Computed values

Within LDA, the (001) HgP2 surface (P43212) (9.8 Å slab) (remark: doubtful: it includes the strain energy of another functional's geometry) is found to have a surface formation energy of 0.56 J/m^2.
Within MACE-MPA-0 (machine-learned potential), the (11-20) AlInSc4 surface (P-6m2) (4.9 Å slab) is found to have a surface formation energy of 0.96 J/m^2.
the (110) La2Ni surface (C2/m) (7.0 Å slab) was studied in r2SCAN, where its surface formation energy equals 0.76 J/m^2.
the (10-10) AlAs2In2P surface (P-3m1) (13.4 Å slab) was studied in PBEsol, where its surface formation energy equals 0.69 J/m^2.
Within WC, the (110) surface of YInBi2 (P4/mmm) (8.8 Å film) (remark: doubtful: it includes the strain energy of another functional's geometry) is found to have a surface formation energy of 0.55 J/m^2.
The (110) surface of AuO (P21/c) (10.9 Å film) was studied in r2SCAN, where its surface formation energy equals 1.16 J/m^2.
Within r2SCAN+D3(BJ), the (100) orthorhombic CaO3V surface (10.6 Å slab) (remark: doubtful: it includes the strain energy of another functional's geometry) is found to have a surface formation energy of 1.22 J/m^2.
the (100) AsSSc surface (P4/nmm) (9.1 Å slab) was studied in r2SCAN+D3(BJ)-ATM, where its surface formation energy equals 1.16 J/m^2.
the (010) Co2IrW surface (Cmcm) (8.9 Å slab) was studied in optB88-vdW (remark: doubtful: it includes the strain energy of another functional's geometry), where its surface formation energy equals 3.48 J/m^2.
Within PBEsol+SOC, the (101) surface of Rb2VF2Br4 (I4/mmm) (11.6 Å film) (remark: doubtful: it includes the strain energy of another functional's geometry) is found to have a surface formation energy of 0.06 J/m^2.
Within r2SCAN, the (11-20) Mo4Ta2W3 surface (P-3m1) (8.9 Å slab) is found to have a surface formation energy of 3.20 J/m^2.
Within HSE06, the (001) MgO5Si2 surface (Cmcm) (14.4 Å slab) is found to have a surface formation energy of 0.84 J/m^2.
Within HSEsol, the (110) Ge2YZn2 surface (Cmcm) (7.8 Å slab) (remark: doubtful: it includes the strain energy of another functional's geometry) is found to have a surface formation energy of 1.29 J/m^2.
the (100) Al4Ga2La surface (Cmmm) (10.6 Å slab) was studied in PBEsol, where its surface formation energy equals 0.98 J/m^2.
the (110) CrMoV2 surface (Fm-3m) (10.5 Å slab) was studied in HSE06 (remark: doubtful: it includes the strain energy of another functional's geometry), where its surface formation energy equals 3.09 J/m^2.
Within PBEsol, the (001) BiFeSc4 surface (C2/c) (5.2 Å slab) is found to have a surface formation energy of 1.31 J/m^2.